Computed values

LAK run on PbSi5C6 (space group P3m1, No. 156) finished: hole effective mass (harmonic mean over directions) = 0.641 mₑ
MACE-MPA-0 (machine-learned potential) run on TiCo2Al3 (space group P-3m1, No. 164) (remark: without LO-TO splitting) finished: highest phonon wavenumber at q = 0 (without LO–TO splitting) = 312 cm⁻¹
LDA run on Cd3SSe2 (space group Imm2, No. 44) finished: cell volume per atom = 26.4 Å³/atom
HSE06 run on cubic CsMnF3, on the lattice of CsCdF3 finished: net spin moment = 1.00 μB per atom
vdW-DF-cx run on AgCu2Co2 (space group R3m, No. 160) finished: calculated Eg = 0.00 eV
HSE06 run on GeSSe, 2D slab finished: conduction band minimum below the vacuum level = 5.41 eV
PBE run on MnCd4S5 (space group P3m1, No. 156) finished: net spin moment = 0.50 μB per atom
PET-OMat-S (machine-learned potential) run on MnIr6Ni5 (space group P4/mmm) finished: bulk modulus = 251 GPa
PBEsol run on MoTa2 (space group P-3m1, No. 164), on the lattice of NbTa2 (remark: without LO-TO splitting) finished: highest phonon wavenumber at q = 0 (without LO–TO splitting) = 183 cm⁻¹
SevenNet-l3i5 (machine-learned potential) run on As (space group Pm-3m, No. 221) finished: vL (polycrystal) = 4.792 km/s, vt (polycrystal) = 2.666 km/s, Debye temperature from elastic constants = 324.1 K; vs measured: As (R-3m): Debye temperature = 275 K (calorimetric, fit at T near theta/2)
PBEsol run on Be2MgZn2O5 (space group Cm, No. 8), -1.5% biaxial strain in the (001) plane finished: a = 15.82 angstrom, lattice constant b = 2.939 angstrom, c = 4.224 angstrom, theoretical density = 4.431 g/cm3, mean distance to the closest neighbouring atom = 1.752 angstrom, shortest Zn–neighbor distance in the first coordination shell = 1.927 angstrom
MACE-MPA-0+D3(BJ) (machine-learned potential) run on CdHgSeTe (space group P3m1, No. 156) finished: lowest zone-center optical phonon frequency (negative if imaginary) = 23.74 cm⁻¹